DFT results

Formula, Case, Method, Remark, Change in adsorption energy from the clean surface (positive if weaker) [eV]
MoO2(acac)2 adsorbed on Mo(110) precovered with 14.3 Zn per nm², "1.75 nm² cell, acac: acetylacetonate", r²SCAN+rVV10//rev-vdW-DF2, the same calculation in rev-vdW-DF2 missed its lab check on clean surfaces; an adsorbed state may be short-lived; it binds differently on the clean surface, 4.29
H2O adsorbed on Ir(111) precovered with 2.9 CH2CHCH2 per nm², 1.03 nm² cell, optB88-vdW//rev-vdW-DF2, the same calculation in rev-vdW-DF2 missed its lab check on clean surfaces; it binds differently on the clean surface, 0.14
Rh(hfac)(CO)2 adsorbed on Rh(211) precovered with 4.5 Si per nm², "1.78 nm² cell, hfac: hexafluoroacetylacetonate", RPBE//rev-vdW-DF2, the same calculation in rev-vdW-DF2 missed its lab check on clean surfaces; it binds differently on the clean surface, 0.95
Ru(cymene)(chd) adsorbed on Ru(0001) precovered with 7.5 O per nm², "1.59 nm² cell, chd: 1,3-cyclohexadiene, cymene: p-cymene", RPBE//rev-vdW-DF2, "the same calculation in rev-vdW-DF2 missed its lab check on clean surfaces; includes a transfer of charge that depends on the cell, and is probably overstated; it binds differently on the clean surface", -0.97